Computed values

Q: What does PBEsol on r2SCAN geometries give for dissolved Fe in Al (Fm-3m) (remark: the same calculation in r2SCAN missed its lab check on differences between solutes)?
A: The activation energy for vacancy-mediated diffusion at equilibrium, referenced to the most stable site is 2.05 eV.

Q: What does RPBE on r2SCAN geometries give for lithium impurity atoms dissolved in Ag (Fm-3m) (remark: the same calculation in r2SCAN missed its lab check on differences between solutes)?
A: The activation energy for vacancy-mediated diffusion at equilibrium, referenced to the most stable site is 1.17 eV.

Task: estimate the PBEsol on r2SCAN geometries result for calcium impurity atoms dissolved in Zr (P63/mmc) (remark: the same calculation in r2SCAN missed its lab check on differences between solutes).
Answer: activation energy for vacancy-mediated diffusion at equilibrium, referenced to the most stable site 2.62 eV

Task: estimate the PBEsol on r2SCAN geometries result for sodium impurity atoms dissolved in Os (P63/mmc) (remark: the same calculation in r2SCAN missed its lab check on differences between solutes).
Answer: activation energy for vacancy-mediated diffusion at equilibrium, referenced to the most stable site 6.08 eV

Task: estimate the r2SCAN meta-GGA result for silicon impurity atoms dissolved in W (Pm-3n) (remark: this method missed its lab check on differences between solutes).
Answer: activation energy for vacancy-mediated diffusion at equilibrium, referenced to the most stable site 6.28 eV

Q: What does optB86b-vdW on r2SCAN geometries give for potassium impurity atoms dissolved in Ir (Fm-3m) (remark: the same calculation in r2SCAN missed its lab check on differences between solutes)?
A: The activation energy for vacancy-mediated diffusion at equilibrium, referenced to the most stable site is 3.53 eV.